Calculated properties

## MgIn2Ga2 [P4/mbm], (100) surface, 10.8 Å film
BEEF-vdW results
remark: doubtful: it includes the strain energy of another functional's geometry
γ_surf: 0.48 J/m²

## monoclinic ZrO2 [P21/c], (110)-oriented surface, 7.3 Å thick film
HSE06 results
mean nearest-neighbour (NN) spacing: 2.014 Å
vertical distance between the film's topmost and bottommost nuclei: 5.668 Å
minimum nearest-neighbour distance: 1.932 Å

## rhombohedral Ge2SeTe [R3m], neutral Te vacancy defect, vs. pure elements, 28 atoms/cell
rev-vdW-DF2 results
formation enthalpy: 2.38 eV

## tetragonal Ga3RhCa [I4mm], (100)-oriented surface, 6.3 Å thick film
r2SCAN results
γ_surf: 1.04 J/m²

## R-Nb2O5, (010)-oriented surface, 5.7 Å thick film
PBEsol results
ionization energy: 6.33 eV
expt.: Nb2O5 (phase not stated): ionisation energy 7.79 eV

## tetragonal SnVTi [I4/mmm]
PBEsol results
C33: 233.1 GPa
C44: 28.64 GPa
VRH Poisson's ratio: 0.379

## monoclinic MoWSSe3 [P21/m], neutral W vacancy defect, simulation box of 24 atoms
GFN1-xTB (tight binding) results
remark: doubtful: it relaxed to a cell whose proportions differ from the given one's by over 8%
computed energy gap between occupied and unoccupied states: 0.020 eV

## orthorhombic GaNi2La2 [Cmmm], (100)-oriented surface, 5.9 Å thick film
PBEsol results
vacuum work function: 3.34 eV

## ZrTi3C2S2 [P3m1], neutral C-on-S antisite (next to 6 Ti), 32-atom cell, from the pure elements
revTPSS results
remark: doubtful: it includes the strain energy of another functional's geometry
formation enthalpy: 3.29 eV

## trigonal PtCo4Ir [P-3m1], (10-10)-oriented surface, 6.8 Å thick film
PBEsol results
DOS within ~0.2 eV of EF: 1.262 states/eV per atom
spin polarization near EF: -46.86 %
largest local magnetic moment (spin contribution): 1.967 μB

## tetragonal CdSiN2 [I-42d], (110)-oriented surface, 16.9 Å thick film
HSE06 results
electron affinity (EA): 3.50 eV

## triclinic MgHgCd2Te4 [P1]
r2SCAN results
atomic volume: 34.9 Å³ per atom

## orthorhombic Pt3La3P2 [Cmcm]
r2SCAN+SOC results
remark: doubtful: it includes the strain energy of another functional's geometry
formation energy per atom: -1.36 eV/atom

## pyrochlore In2Ge2O7, Ge-site Mn, site fraction 1/8
PBEsol results
substitutional energy: 0.01 eV

## LaAuGaAl2, (100) film, about 9 Å thick ({100} on the underlying tetragonal axes)
WC results
DOS within ~0.2 eV of EF: 0.595 states/eV per atom

## monoclinic Bi4Sb2Se9 [C2/m]
BLYP+D3 results
hole effective mass (harmonic mean over directions): 0.715 m_0